Calculated properties

K<sub>3</sub>Cl<sub>2</sub>I (space group P-6m2), at p = 2 GPa / GW (G0W0 from LDA) / computed lowest direct bandgap 5.609 eV
SiO<sub>2</sub> (space group Ima2), uniaxial [100] strain of +0.75% / HSE06@PBE / computed energy gap 7.44 eV [observed: unstrained SiO2 (amorphous, fused silica): band gap 9.0 eV (298 K)]
ZrNbCN (space group P4mm), +3% biaxial (001) strain at constant perpendicular cell length / PET-OMAD-S (machine-learned potential) / energy difference ΔE with respect to the unstrained lattice 38.21 meV/atom / mean biaxial stress (tension positive) 16.36 GPa
SnScSbS4 (space group I-4m2) / PET-MAD-S 1.6 (machine-learned potential) (remark: without LO-TO splitting) / maximum zone-center phonon frequency (no LO-TO splitting) 261 1/cm
Sc<sub>2</sub>GeSb<sub>2</sub>Te<sub>7</sub> (space group P-3m1) / rev-vdW-DF2 / cell length a 4.206 angstrom / unit cell dimension c 24.05 angstrom / mass density 5.857 g/cm³ / average nearest-neighbour interatomic distance 2.962 angstrom
Pb<sub>2</sub>HfSnO<sub>6</sub> (space group I4mm), at the lattice parameters of Pb<sub>2</sub>HfTiO<sub>6</sub> / PBEsol / electron effective mass 0.30 m0
TaSbO5 (space group Cmcm) / mBJ / electron effective mass 0.48 m0
Cd<sub>2</sub>NbC<sub>2</sub> (space group Imm2) / PET-OMat-S (machine-learned potential) / formation energy from the elements 0.83 eV per atom